First-principles data

Task: estimate the Hartree-Fock result for bismuth scandate (R3c) (remark: doubtful).
Answer: highest Γ-point phonon frequency of the simulation cell 753.4 cm-1

Task: estimate the r2SCAN+D3(BJ)-ATM result for Rb₄OBrI (I4mm) (on the lattice of K4OBrI) (remark: without LO-TO splitting).
Answer: highest optical phonon frequency at Γ 290 cm-1

Task: estimate the MS2 result for LaBaTe₂ (R3̄m) (remark: doubtful: it includes the strain energy of another functional's geometry).
Answer: formation energy from the elements -1.75 eV atom⁻¹

Q: What does PBEsol give for TiBa₃Se₅ (I4/mcm)?
A: The harmonic mean of the directional hole effective masses is 0.465 m_e, the polycrystalline shear modulus in the Voigt-Reuss-Hill approximation is 21.87 GPa, the isotropic Young's modulus in the Voigt–Reuss–Hill (VRH) scheme is 55.01 GPa, the C11 is 55.65 GPa and the C12 is 22.46 GPa.

Q: What does r2SCAN give for Al₂Rh₃Mo (P4/mmm) (remark: without LO-TO splitting)?
A: The highest optical phonon frequency at Γ is 391 cm-1.

Task: estimate the r2SCAN+D3(BJ)-ATM result for GaInY₂N₄ (Amm2).
Answer: computed energy gap 0.78 eV

Task: estimate the AM05 result for Al₉CuMo₂ (P312).
Answer: average volume per atom 14.8 Å3/atom

Q: What does HSE06 give for sodium hydride (P6₃/mmc)?
A: The computed energy gap is 3.42 eV.

Q: What does HSE06 give for PtCo₂Fe (P4/mmm)?
A: The C44 is 120.3 GPa and the largest single-site spin moment (m_max) is 3.570 μB.

Task: estimate the PBEsol result for Al₆CuIr₂ (P3̄m1).
Answer: average DOS within approximately ±0.2 eV of the Fermi level 0.425 states/eV per atom, polycrystalline shear modulus in the Voigt-Reuss-Hill approximation 39.17 GPa, isotropic Young's modulus in the Voigt–Reuss–Hill (VRH) scheme 106.4 GPa, C11 178.6 GPa, C12 100.0 GPa and C13 96.09 GPa

Q: What does vdW-DF-cx give for barium aluminum tantalate (P4/mmm) (remark: doubtful: it includes the strain energy of another functional's geometry)?
A: The formation energy from the elements is -3.30 eV atom⁻¹.

Q: What does HSE06 give for TiSi3C4 (Amm2) (-1% biaxial strain in the (001) plane)?
A: The computed direct gap Eg,dir is 2.545 eV.

Task: estimate the r2SCAN result for TaTi₄C₄ (I4/m).
Answer: formation energy from the elements -0.95 eV atom⁻¹

Experimentally, unstrained HgCu2GeS4 (high-temperature orthorhombic, Pmn21) has a band gap of 1.6 eV.
Task: estimate the HSE06 result for stannite HgCu₂GeS₄ (I4̄2m) (-1% biaxial strain in the (110) plane).
Answer: computed direct gap Eg,dir 1.180 eV, E_strain 1.689 meV per atom and direction-averaged in-plane stress σip (positive for tension) -1.346 GPa

Q: What does SevenNet-0 (machine-learned potential) give for TiY₂LaO (P4/mmm)?
A: The C44 is 20.82 GPa, the Poisson's ratio (Hill) is 0.346, the aggregate compressional wave velocity VP is 4.325 km s⁻¹, the polycrystalline transverse sound velocity is 2.099 km s⁻¹ and the elastic Debye temperature θD is 241.3 K.

Q: What does MACE-MPA-0 (machine-learned potential) give for CuPtZr₄ (Cmmm) (remark: without LO-TO splitting)?
A: The highest optical phonon frequency at Γ is 207 cm-1.

Q: What does sX-LDA give for TaPb₂ScO₆ (Amm2)?
A: The computed direct gap Eg,dir is 3.571 eV.

Q: What does vdW-DF3-opt1 give for ZnCu3O4 (Pm-3m)?
A: The average volume per atom is 9.3 Å3/atom.

Q: What does MACE-MPA-0 (machine-learned potential) give for AlCo₂FeC (P4/mmm) (-1% biaxial strain in the (100) plane)?
A: The E_strain is 2.994 meV per atom and the direction-averaged in-plane stress σip (positive for tension) is -4.754 GPa.

Q: What does AM05 give for Ag₆Sc₃Y (Amm2)?
A: The computed energy gap is 0.00 eV.

Q: What does RPA@r2SCAN give for LiGaSe2 (P-4m2)?
A: The formation energy from the elements is -1.05 eV atom⁻¹.

Task: estimate the r2SCAN result for PdFe₇ (Im3̄m).
Answer: wavenumber of the lowest-lying optical phonon at the Brillouin zone centre (negative if imaginary) 140.8 cm-1

Task: estimate the PBEsol result for Gd4P3Sb (Cmmm).
Answer: wavenumber of the lowest-lying optical phonon at the Brillouin zone centre (negative if imaginary) 76.55 cm-1

Q: What does SCAN+rVV10 give for OsRbCsO₄ (I4̄)?
A: The average volume per atom is 26.0 Å3/atom.

Q: What does r2SCAN-L give for Al₄PAsSb₂ (P4̄m2)?
A: The formation energy from the elements is -0.42 eV atom⁻¹.

Q: What does BEEF-vdW give for TiSeTe (P-3m1)?
A: The average volume per atom is 25.7 Å3/atom.

Task: estimate the HSE06 result for SnZn4Se5 (Imm2) (-0.5% biaxial strain in the (001) plane).
Answer: computed energy gap 1.40 eV

In experiments on Zn0.6Mg0.4O (alloy, wurtzite, P63mc), the optical gap is 4.35 eV (film, 298 K, direct-gap plot, excitonic edge, barrier layer, optical transmittance).
Q: What does HSE06 give for Zn₃Mg₂O₅ (I4̄m2) (at 3 GPa)?
A: The computed energy gap is 3.18 eV.

Task: estimate the DD-r2SCANH result for Pb2HfOS3 (Immm) (on the lattice of Ba2HfOS3).
Answer: computed direct gap Eg,dir 2.130 eV

Task: estimate the GFN1-xTB (tight binding) result for Mo₂WS₅Te (P3m1) (+1% biaxial strain in the (0001) plane) (remark: doubtful: it relaxed to a cell whose proportions differ from the given one's by over 8%).
Answer: E_strain 2.161 meV per atom and direction-averaged in-plane stress σip (positive for tension) 1.963 GPa

Q: What does r2SCAN+D3(BJ) give for HfSSe (P3m1) (+1% biaxial strain in the (0001) plane) (remark: without LO-TO splitting)?
A: The highest optical phonon frequency at Γ is 316 cm-1.

Task: estimate the r2SCAN result for HfLaN₂ (R3̄m).
Answer: ρab (phonon-limited, 300 K) 18.62 μΩ cm, phonon-limited electrical resistivity ρc at room temperature 31.58 μΩ cm, electron-phonon coupling strength λ 0.552 and electronic MFP λe (T = 300 K) 6.728 nm